First-principles data

* tetragonal BCaLiN2 (space group I-4m2): AM05+U lowest optical phonon at the zone centre (negative if imaginary) 114.9 cm⁻¹, mean electronic relative permittivity 3.146, long-wavelength refractive index (mean over directions) 1.774, birefringence (extraordinary less ordinary index) 0.199